GGA-PBE gives Ba₂TiVS₆ (space group #164) a largest atomic spin magnetic moment of 0.223 Bohr magnetons.
GGA-PBEsol gives Pt₂Ge (space group #62) a DOS near E_F (about ±0.4 eV) of 0.240 states/eV per atom.
PBE+D3(BJ) gives ordered W₀.₅Mo₀.₅Se₁.₇₅Te₀.₂₅ (space group #156) (remark: without LO-TO splitting) a highest Γ-point phonon frequency of 346 1/cm.
r²SCAN+rVV10 predicts that Ru₃Ir (space group #44) ((100) in-plane biaxial strain of -0.8%) has a DOS near E_F (about ±0.2 eV) of 0.741 states/eV per atom and an average electron speed at the Fermi level of 6.415 10⁵ m/s.
GGA-PBE predicts that sibirskite (CaHBO₃) ((001) in-plane biaxial strain of +2%, no out-of-plane cell relaxation) has an E_strained − E_unstrained of 4.270 meV atom⁻¹ and an avg. in-plane stress (+ = tension) of 3.485 GPa.
r²SCAN gives AlB2-type TaB2 (space group P6/mmm) an elastic Debye temperature θ_D of 649.9 K. When it is measured, the Debye temperature is 452 K (calorimetric, low-temperature heat capacity).
GGA-PBE gives FeIrNi2 (space group Pmm2) (at 3 GPa) a spin polarisation in the vicinity of the Fermi level of -1.25 % and a largest atomic spin magnetic moment of 2.901 Bohr magnetons.
MACE-MPA-0+D3(BJ) (machine-learned potential) gives Zr5SiN8 (space group R-3m) a Hill shear modulus of 64.83 GPa, a Hill Young's modulus E_H of 174.6 GPa, a C11 of 317.6 GPa, a C12 of 152.9 GPa, a C13 of 122.6 GPa and a C33 of 281.3 GPa.
r²SCAN gives AlCu (space group #187) a DOS near E_F (about ±0.2 eV) of 0.220 states/eV per atom and an average electron speed at the Fermi level of 8.502 10⁵ m/s.
SevenNet-l3i5 (machine-learned potential) predicts that FeCoNi₂B₂ (space group #42) has an atomic volume of 8.8 A^3/atom.
PBE+D3(BJ) predicts that ordered HfS₀.₆Se₁.₄ (space group #8) has a reciprocal of the direction-averaged inverse hole effective mass of 0.322 m0.
rigid-ion Morse (force field) predicts that ordered Ba₀.₅Sr₀.₅ZrO₃ (space group #123) (under an applied pressure of 3 GPa) has an atomic volume of 14.3 A^3/atom.